First-principles data

| formula | symmetry | case | theory | remark | result |
|---|---|---|---|---|---|
| Si | - | point defect Sc<sub>Si</sub>, charge 0, spin 1/2, about Cs symmetry, nucleus: Si with 4 Si at 2.35 to 2.36 Å, 5.56 Å from the atom with the most spin, mean of 3 alike | DD-PBE0 on HSE06 geometries | sensitive to the k-mesh | Voronoi atomic spin population ρ 0.021 electrons |
| gaseous HfCl4(thf) | - | name: tetrachloro(tetrahydrofuran)hafnium | ωB97M-V//ωB97X-D3(BJ) | - | Cl 3p character of the vertically ionized orbital 98 %; rms radius of the hole orbital for vertical ionization 2.2 Å |
| amorphous In-Ga-Zn oxide (In:Ga:Zn = 5:1:3) | - | In atom (bonded to 6 O; to 5 O without the defect; 3.40 Å from the defect) at an O vacancy (charge +2; the missing O was bonded to 3 In and 1 Zn; nearest metals In at 2.3 Å, In at 2.7 Å, Zn at 2.7 Å, In at 2.8 Å and In at 3.4 Å) | DFT (r2SCAN) | such values missed their lab check, which had only other elements; a learned potential made the glass; includes a lasting rearrangement of the glass | nuclear quadrupole interaction constant C_Q(¹¹⁵In) -324 MHz; quadrupole asymmetry parameter η 0.24 |
| bare W(110) surface | - | reaction LaCp3 → C15H14La* + H* (by C-H scission; LaCp3 = tris(cyclopentadienyl)lanthanum), supercell area 1.13 nm², p<sub>gas</sub> = 10 Pa | transition-state theory on rev-vdW-DF2//r2SCAN+rVV10 | this method missed its lab check on sticking probabilities; crowded by its periodic images; the adsorbed molecule has a nearly broken bond | Arrhenius activation energy of the reaction from the adsorbed state at 250 °C 0.06 eV; log10 of the forward rate constant from the adsorbed state (s⁻¹) at 250 °C 12.4 |
| TaH<sub>2</sub> + Cl⁺ + 2e⁻ channel in the electron ionization of gas-phase TaH<sub>2</sub>Cl | - | - | B2GP-PLYP-D3(BJ)//ωB97X-D3(BJ) | not checked against measurements; a ground state's spin is unsure | E<sub>th</sub> (thermochemical, 0 K) 18.19 eV |
| the gas-phase reaction FeCpCl(CO)2 → FeCp(CO)2 + Cl | - | - | r2SCAN-D4//PBE0-D3(BJ) | - | reaction enthalpy for bond cleavage at 298 K 292.4 kJ/mol |
| bare alpha-Al<sub>2</sub>O<sub>3</sub> (1-102) | - | surface O atom (bonded to 4 Al; 2.1 Å below the surface's top heavy atom; one of 10 alike) | r2SCAN+rVV10 | - | d<sub>min</sub>(O–Al) 1.82 Å; longest O–Al bond length 2.02 Å |
| aqueous cleavage of the Si-O bond of Si(OH)3-OAs(OH)2 (a cluster model of arsenic-doped oxide) by water (helped by H3PO4) | - | 3 additional explicit water molecules, 1 M etchant, associative mechanism | ωB97M-V/C-PCM//B3LYP-D4 | this method missed its lab check | ΔG‡ at 25 °C (maximum rise in G from the reactants or any prior minimum) 82.2 kJ/mol; log10 of the Eyring rate constant per bond (s⁻¹) at 25 °C and 1 M etchant -1.6 |
| amorphous InGaZnO<sub>4</sub> quenched at 270 K/ps | - | In atom (neighbours O at 2.03, 2.03, 2.09 and 2.41 Å; nearest metal In at 2.83 Å; 3.02 Å from the defect) at an O vacancy holding one H (charge 0; as H on metal; the missing O was bonded to 1 In, 1 Ga and 1 Zn; nearest metals Zn at 1.4 Å, Ga at 2.0 Å, In at 3.0 Å, In at 3.2 Å and Ga at 3.3 Å) | LAK on r2SCAN geometries | not checked against measurements; a learned potential made the glass; it may ionize in a larger cell; the isotropic part lacks core polarization; this form is never the stable one in HSE06 | isotropic hyperfine constant A<sub>iso</sub> of ¹¹⁵In 1281 MHz; ¹¹⁵In A-tensor principal value (smallest by absolute value) 1221 MHz; principal ¹¹⁵In hyperfine coupling constant of intermediate magnitude 1228 MHz; A<sub>max</sub>(¹¹⁵In) (hyperfine principal value of largest magnitude) 1394 MHz |
| reaction SiN(C(CH3)(NCH3))(CH3)* → Me-amd* + Si* on Si-terminated CoSi2(111) | - | Me-amd: N,N'-dimethylacetamidinate | rev-vdW-DF2 | - | r(N···Si) of the scissile bond in the transition structure 2.85 Å; transition-state imaginary-mode wavenumber with immobile slab atoms, sign dropped 89 cm-1; q<sub>Bader</sub>(ads) at the TS -0.42 e; zero-point energy correction to the forward activation energy -0.10 eV |
| Cl substituting for Sc at the Σ3 (112)[1-10] symmetric tilt grain boundary in L12 Al3Sc | - | 1.22 solutes per nm² of boundary | r2SCAN + Landauer transport | this method missed its lab check on pure metals' clean boundaries; may not be converged | Δγ<sub>GB</sub> (specific resistance change from the clean GB) 0.14 fΩ m²; area-specific resistance 1.92 fΩ m²; mean electron reflection probability 51.9 %; area-normalized Landauer conductance 0.2701 ×10¹⁵ S/m² |
| ferroelectric orthorhombic HfO<sub>2</sub> | - | point defect Pd<sub>Hf</sub> | r2SCAN with HSE06 band edges | less sure for a partly filled d or f shell; the host's gap may be too narrow | (1+/0) donor level above the valence band 0.81 eV; (1+/0) donor level below the conduction band 5.27 eV; (0/1-) acceptor level above the valence band 2.10 eV; (0/1-) acceptor level below the conduction band 3.98 eV; (1-/2-) double acceptor level above the valence band 2.90 eV; (1-/2-) double acceptor level below the conduction band 3.19 eV |
| aqueous [Cu(NO<sub>3</sub>)(OH)(H<sub>2</sub>O)<sub>3</sub>] complex | - | square pyramidal, doublet, ligand bound by 1 O; ligand, in any protonation state: nitrate | B3LYP-D4/C-PCM with no outer waters | - | largest harmonic vibrational wave number ν̃ 3838 cm-1 |
| rutile GeO2 | P42/mnm | interstitial Ta | DFT (r2SCAN) | - | tantalum Bader net charge at a total defect charge of +5 2.96 e; tantalum Bader net charge at a total defect charge of +3 2.63 e; tantalum Bader net charge at a total defect charge of +1 2.42 e |
| pseudomorphic Re on Ta(110) | - | 2 monolayers | r2SCAN+rVV10 | - | surface work function 4.83 eV; nearest-neighbor distance from the first layer to substrate Ta 2.73 Å; average Bader charge of the first-layer atoms -0.31 e; magnitude of the topmost atomic layer's Hirshfeld magnetic moment per atom (spin only) 0.00 Bohr magnetons; d-band center of the top layer relative to the Fermi level -0.62 eV |
| isolated neutral H–K atom pair | - | lowest-lying electronic state obtained | scalar-relativistic r2SCAN | - | E<sub>HOMO</sub> at R = 0.6 Å -2.91 eV; E<sub>HOMO</sub> at R = 0.7 Å -2.92 eV; E<sub>HOMO</sub> at R = 0.8 Å -2.86 eV; E<sub>HOMO</sub> at R = 0.9 Å -2.84 eV; E<sub>HOMO</sub> at R = 1 Å -2.83 eV; E<sub>HOMO</sub> at R = 1.1 Å -2.93 eV |
| substitutional O at a top-layer Si site of Co/Si-terminated CoSi(100) | - | structural relaxation displaces oxygen from the site | BEEF-vdW on rescaled rev-vdW-DF2 geometries | the same calculation in rev-vdW-DF2 missed its lab check on pure metals; the clean slab may be magnetic | substitution energy ΔE<sub>sub</sub> (O reservoir: H<sub>2</sub>O gas minus H<sub>2</sub>, Si reservoir: solid Si) 2.15 eV |
| reaction cyclo[CCCHCHCH]* → CCHCHCHC* on Mo(110) precovered with 10.7 O per nm² | - | in-plane cell area 1.12 nm² | harmonic transition-state theory on optB88-vdW//rev-vdW-DF2 | the same calculation in rev-vdW-DF2 missed its lab check on clean surfaces' barriers; the layer has a lower arrangement that the search missed; the barrier may be far too high, as the path may not begin at the reactant's lowest pose; the layer rearranges into a higher form than its reference, and a lower one may exist | log10(k<sub>1</sub>/s⁻¹), forward step, T = 200 °C 2.9; log10(k<sub>1</sub>/s⁻¹), forward step, T = 300 °C 4.7; log10(k<sub>1</sub>/s⁻¹), forward step, T = 400 °C 5.9 |
| 6-atom Ti nanocluster on adsorbate-free beta-Mo<sub>2</sub>N(001) | - | most stable horizontal arrangement | DFT (PBEsol) | - | smallest Ti-Ti separation within the cluster 2.68 Å; d<sub>min</sub> to surface N 1.91 Å; net Bader charge of the cluster 3.82 e; sum of the Hirshfeld spin moments of the cluster atoms 0.6 Bohr magnetons; adhesion energy from a single-point free-cluster reference at the supported geometry (positive if bound) 21.69 eV |
| 4H-SiC | P6<sub>3</sub>mc | O<sub>C</sub>-V<sub>Si</sub> associate, ground-state configuration in each charge state | hybrid DFT (HSE06) | not checked against measurements | relaxation volume in charge state +1 with the Fermi level at the valence band maximum 0.7 Å3; ΔV<sub>rel</sub> (q = +1, E<sub>F</sub> = E<sub>C</sub>) 1.0 Å3; formation energy shift per percent of tensile biaxial (001) strain, q = +1, at E<sub>F</sub> = E<sub>V</sub> -78 meV/%; minimum ∂E<sub>form</sub>/∂ε over orientations, uniaxial tension along [100] with lateral relaxation, charge state +1, Fermi level at E<sub>v</sub> -61 meV/%; max. dE_f/dε over orientations (uniaxial stress ∥ [100], tensile ε > 0, q = +1, E<sub>F</sub> = E<sub>VBM</sub>) 29 meV/% |
| bare β-Si3N4(0001) | - | band of the torsion of CH3 bonded to C (mixed with the torsion of CH3 bonded to N; one mode per cell) at the reacting site after the step Hf(NEtMe)4 → Hf(NEtMe)3* + NEtMe*, 1.5 nm² cell | r2SCAN+rVV10 | the product may have lower forms; less sure, as it couples to atoms that were held | relative contribution of the named vibration to the band 35 % |
| splitting of an adsorbed Si<sub>2</sub> molecule into 2 Si adatoms on Ru(0001) | - | - | r2SCAN+rVV10//rev-vdW-DF2 | the same calculation in rev-vdW-DF2 missed its lab check; an adsorbate's atoms are at most weakly bonded to each other | activation barrier relative to the adsorbed reactant 0.25 eV |
| SiH<sub>4</sub> adsorbed on an isolated graphene sheet | - | molecular adsorption, coverage 0.77 nm⁻² | r2SCAN+rVV10 | - | d<sub>min</sub>(Si_ads···C_surf), nonbonded 3.43 Å; largest change in silicon-hydrogen bond length on adsorption 0.002 Å |
| amorphous 4:2:3 indium-gallium-zinc oxide | - | Ga atom (bonded to 4 O; 3.58 Å from the defect) at interstitial H (charge +1; as a hydroxyl; nearest metals Zn at 2.5 Å, Zn at 2.7 Å, Zn at 2.8 Å, In at 2.9 Å and Ga at 3.6 Å) | LAK on r2SCAN geometries | such values missed their lab check; a learned potential made the glass | ⁷¹Ga quadrupole coupling constant (C_Q) 15.9 MHz |
| gas-phase reaction Cu(nacnac)(NMe3) → Cu(nacnac) + NMe3 | - | nacnac: N,N'-dimethyl-2,4-pentanediiminato | a collision-limit estimate on ωB97M-V//PBE0-D3(BJ) | not checked against measurements | upper bound on log10(k∞/s⁻¹) at 200 °C 9.6; upper bound on log10(k∞/s⁻¹) at 300 °C 11.1; upper bound on log10(k∞/s⁻¹) at 400 °C 12.2 |
| cleavage of the InH–H<sub>2</sub>O bond in gas-phase InH(OH<sub>2</sub>) | - | - | ωB97M-V//ωB97X-D3(BJ) | not checked against measurements | energy required to break the bond at T = 0 K 0.27 eV |
| interstitial H near the interface of SiO2 on 4H-SiC(1-100) | - | 0.1 Å into the 4H-SiC from interface 1, bonded to 1 O at charge +1, bonded to 1 O at charge -1 | HISS | one site in one model; the H stays a proton, with its electrons on the stack's own atoms; its depth differs with its charge; the same calculation in HSE06 missed its lab check | effective correlation energy U for defect charge q = 0 0.54 eV |
| gas-phase abstraction reaction of MoCl<sub>4</sub> with CH<sub>3</sub> to give MoCl<sub>3</sub> and CH<sub>3</sub>Cl | - | - | transition-state theory with Eckart tunneling on ωB97M-V//ωB97X-D3(BJ) | not checked against measurements | log10 of the per-collision reaction probability at 100 °C in the high-pressure limit -8.8; log10 of the per-collision reaction probability at 200 °C in the high-pressure limit -7.7; log10 of the per-collision reaction probability at 300 °C in the high-pressure limit -6.9; log10 of the per-collision reaction probability at 400 °C in the high-pressure limit -6.4 |
| an O vacancy in amorphous In-Ga-Zn oxide (In:Ga:Zn = 3:1:2) | - | Fermi level at the conduction band minimum, against ½O2 | DFT (r2SCAN) | a learned potential made the glass; not checked against measurements; some of its traps are shallow in r2SCAN, and may ionise in a larger cell | σ(E<sub>f</sub>) over sites, q = 0 0.36 eV |
| Si–N bond cleavage in Si(NH<sub>2</sub>)<sub>3</sub>-NH<sub>2</sub> (a silicon nitride cluster model) by HF<sub>2</sub>⁻ with NH<sub>4</sub>⁺ in aqueous solution | - | associative mechanism, not the lowest pathway located, 3 additional explicit waters, preformed etchant complex at 1 mol/L | PBE0-D3(BJ)/SMD//B3LYP-D4 | this method missed its lab check; ωB97M-V's Si-N barriers are far below those from measured etch rates | ΔG‡ at 25 °C (maximum rise in G from the reactants or any prior minimum) 30.6 kJ/mol |
| Nb_Al in a-Al<sub>2</sub>O<sub>3</sub> between molybdenum electrodes with (110) surfaces | - | 2.4 Å from the electrode's outer plane at interface 1, at a site bonded to 4 O, 8.9×10¹³ per cm² | hybrid DFT (HSE06) | one site in one model; includes another atom's leaving its site | electron transfer to the electrode from the defect (QTAIM/Bader), number of electrons 0.34; Bader charge on Nb 2.07 e |
| electron-impact cracking of GaH(NH<sub>2</sub>)<sub>2</sub> gas to GaH(NH<sub>2</sub>)⁺ + NH<sub>2</sub> + 2e⁻ | - | - | r2SCAN-D4//ωB97X-D3(BJ) | not checked against measurements | E<sub>th</sub> (thermochemical, 0 K) 10.58 eV |